First-principles data

| compound | space group | system | theory | E_f [eV atom⁻¹] | experimental value |
|---|---|---|---|---|---|
| Ho4InS2 | Cmcm | - | r2SCAN+rVV10 | -1.53 | - |
| manganese gallium fluoride (MnGa₂F₆) | Pnma, No. 62 | - | r2SCAN+U | -2.64 | - |
| tantalum beryllium boride (TaBeB) | P6̄m2, No. 187 | - | r2SCAN | -0.73 | - |
| diarsenic pentaselenide (As₂Se₅) | Fdd2, No. 43 | - | r2SCAN+rVV10 | -0.04 | - |
| Cu2CdSiS4 | Pmn21 | - | r2SCAN+rVV10 | -0.64 | - |
| Sr2NiWO6 | I4/m | - | r2SCAN | -2.64 | - |
| MnFe3Co4 | Im-3m | - | r2SCAN | -0.23 | - |
| Rb₂In₂As₂O | P6₃/mmc, No. 194 | - | r2SCAN+rVV10 | -0.85 | - |
| lanthanum iridium boride (La₂Ir₅B₄) | Fmmm, No. 69 | - | r2SCAN | -0.81 | - |
| rubidium magnesium hydride (Rb₂Mg₃H₈) | C2/m, No. 12 | - | r2SCAN | -0.29 | - |
| copper manganese iodide (Cu₂MnI₄) | I4̄2m, No. 121 | - | r2SCAN | -0.45 | - |
| Zn2SnSiP4 | I-4 | - | r2SCAN | -0.33 | - |
| bismuth tin selenide (Bi₂Sn₃Se₆) | C2/m, No. 12 | treated as non-magnetic | optB86b-vdW | -0.41 | - |
| ferrous orthotitanate (Fe₂TiO₄) | C2/c, No. 15 | - | r2SCAN+U | -2.24 | Fe2TiO4 (ulvöspinel, Fd-3m): formation enthalpy -1493.8 kJ/mol, or -2.2117 eV/atom (298.15 K) |
| Nd-Mn-Ga compound Nd₂MnGa₆ | Fm3̄m, No. 225 | - | r2SCAN | -0.62 | - |
| Sc₅SbSe₄ | R3̄m, No. 166 | - | r2SCAN+rVV10 | -1.68 | - |
| Y-Co-Al compound Y₃CoAl₃ | C2/m, No. 12 | - | r2SCAN | -0.40 | - |
| ilmenite-type MgSnO3 | R-3 | - | r2SCAN | -2.31 | - |
| NaCl-type zirconium monoarsenide | - | - | r2SCAN | -1.27 | - |
| Fe3Al3Si2 | P-1 | - | r2SCAN | -0.18 | - |
| Hf-Mn-Ga compound HfMn₂Ga₅ | I4/mmm, No. 139 | - | r2SCAN | -0.32 | - |
| lithium strontium nitride (LiSrN) | P4₂/mmc, No. 131 | - | r2SCAN | -0.61 | - |
| BaHgO2 | R-3m | - | r2SCAN | -1.78 | - |
| Y-Ni-Ga compound YNi₂Ga₃ | P6/mmm, No. 191 | - | r2SCAN | -0.60 | - |
| barium sulfide (Ba₂S₃) | I4₁md, No. 109 | - | r2SCAN+rVV10 | -1.96 | - |
| yttrium molybdenum oxide (Y₆MoO₁₂) | R3̄, No. 148 | - | r2SCAN | -3.56 | - |
| K₂SnAs₂S₆ | P3̄, No. 147 | - | r2SCAN+rVV10 | -0.74 | - |
| SrSi₇N₁₀ | Pc, No. 7 | - | r2SCAN+rVV10 | -1.37 | - |
| Th2C | R-3m | no spin | r2SCAN | -0.26 | - |
| Sc₂GeN | P6₃/mmc, No. 194 | - | r2SCAN+rVV10 | -1.49 | - |
| titanium rhodium antimonide (Ti₅RhSb₂) | I4/mcm, No. 140 | - | r2SCAN | -0.58 | - |
| hafnium titanium carbide (Hf₂TiC₂) | C2/m, No. 12 | - | r2SCAN | -0.87 | - |